Computed values

formula	method	remark	result
decomposition of surface-bound CH2CHCCH to surface-bound CH2CHCC and hydrogen adatom on Mo(110)	r2SCAN+rVV10//rev-vdW-DF2	the same calculation in rev-vdW-DF2 missed its lab check	transition-state energy relative to the adsorbed reactant 1.15 eV; apparent activation energy relative to the gas-phase reactant -4.20 eV
breakdown of CCCHCHCCC already adsorbed on ruthenium (0001) into CCHCHCC* and C2*	optB88-vdW//rev-vdW-DF2	the same calculation in rev-vdW-DF2 missed its lab check; the barrier may be too low, as DFT didn't follow the whole path	transition-state energy relative to the adsorbed reactant 1.18 eV